Computed values

Calculations on monoclinic AuClCsF2 (C2/m, No. 12) with DFT-r2SCAN yield a static dielectric constant of 5.
Calculations on cubic CGa2Ti6 (Fm-3m, No. 225) with DFT-PBEsol yield a total magnetic moment per atom of 0.2 μB per atom.
With MACE-MPA-0 (machine-learned potential), we obtain for tetragonal La2MgY (P4mm, No. 99) (+1.6% equibiaxial strain in (001)) a lowest Γ-point phonon frequency excluding acoustic modes (imaginary reported as negative) of 59.60 cm^-1.
With DFT-HSE06, we obtain for TiNbAl (P63/mmc) (+1.2% shear strain between [11-20] and [1-100]) a density of states within about 0.2 eV of the Fermi energy of 0.287 states/eV per atom, a strain energy Es of 0.691 meV per atom and a shearing stress of 1.133 GPa.